{"compound": "isolated Sc atom on substrate-free 1T-ZrS2 single layer with a cross-layer S vacancy pair on nearest-neighbour top and bottom sites", "method": "r2SCAN+rVV10", "remark": "not checked against measurements; may not be converged; the empty opening is metastable; a trap on the path costs more to leave; the highest hop lies on one face, not in the crossing", "barrier to pass through the sheet from where it lands [eV]": 1.07}
{"compound": "one Cr adatom on 4% biaxially tensile-strained free-standing monolayer 1H-MoS2 with two S vacancies, one on each face, as near as they can be", "method": "RPBE on r2SCAN+rVV10 geometries", "remark": "not checked against measurements; assumes that the spin changes freely", "barrier to pass through the sheet from where it lands [eV]": 1.89}
{"compound": "single Si atom on freestanding graphene with a pore formed by removing one C₆ ring and replacing the 6 edge atoms with O", "method": "rev-vdW-DF2 on r2SCAN+rVV10 geometries", "remark": "r2SCAN+rVV10 missed the one such barrier measured; bonds of the sheet break open; assumes that the spin changes freely; partly strain, at r2SCAN+rVV10's lattice constant", "barrier to pass through the sheet from where it lands [eV]": 2.78, "barrier to pass through the sheet from its deepest site [eV]": 2.92}